Computed values

| formula | space group | functional | CIELAB lightness | CIELAB a* (+ red, − green) | CIELAB b* | C* |
|---|---|---|---|---|---|---|
| Co2EuAs2 | No. 139 | r²SCAN | 74 | 2 | 12 | 12 |
| Ga9MgY2 | No. 123 | r²SCAN | 90 | 0.00 | 0.00 | 0.00 |
| Al4RhBaSi2 | No. 123 | r²SCAN | 77 | -1 | 1 | 1 |
| GaZrSc2 | No. 123 | r²SCAN | 77 | 2 | 4 | 4 |
| Au3Ag2 | No. 83 | r²SCAN | 92 | -2 | 39 | 39 |
| YCa2Se3 | No. 71 | r²SCAN+rVV10 | 32 | -3 | -17 | 18 |
| AlGaZnSc | No. 47 | r²SCAN | 82 | -1 | -3 | 3 |
| AlAg2La8 | No. 12 | r²SCAN | 85 | -1 | 4 | 4 |